Simulation summary

## ordered NiHfSe$_{0.5}$S$_{1.5}$ (P3m1), temperature: 600
a constant relaxation time in r2SCAN with spin-orbit coupling results
thermopower of the undoped material at 600 K: 62 μV K⁻¹

## PrH$_{3}$ (praseodymium(III) hydride) (I4/mmm)
a constant relaxation time in r2SCAN with spin-orbit coupling results
thermopower of the undoped material at 600 K: -169 μV K⁻¹
S (n-type, 10²⁰ cm⁻³, 600 K, constant τ): -212 μV K⁻¹
thermopower at 600 K for hole doping of 10²⁰ cm⁻³ within the constant scattering time approximation: 203 μV K⁻¹